* 2H-WS2, vacancy-nitrogen pair (Vac_W–N_S), 2H polytype, at the measured lattice, charge 0, Cs symmetry, local vibrational mode: the highest of 2: HSE06 hybrid DFT harmonic wavenumber 704 cm⁻¹
* 2H-MoTe2 [P63/mmc], Na on Mo's site: HSE06 hybrid DFT (1−/0) charge transition level above the VBM 0.33 eV, (1−/0) charge transition level below the CBM 0.88 eV, (2−/1−) charge transition level above the VBM 0.65 eV, (2−/1−) charge transition level below the CBM 0.56 eV
* Ni54Al36O10 with an amorphous structure, melt-and-quench method: DFT (PBEsol) (remark: its elements have begun to separate, so it may depend on the cell's size; a learned potential made the glass) density of states at the Fermi level 0.57 states/(eV atom)
* HCOOH(ads) → HCOO(ads) + H(ads) on Ru(0001) at a C2H5 precoverage of 4.9 nm⁻², periodic surface cell of 1.02 square nanometres: r2SCAN+rVV10//rev-vdW-DF2 (remark: the same calculation in rev-vdW-DF2 missed its lab check on clean surfaces' barriers; the layer has a lower arrangement that the search missed; the search may have missed a lower arrangement of the layer; any barrier to entering the layer is left out) transition-state level on the energy profile, with the gas-phase reactant as zero -0.63 eV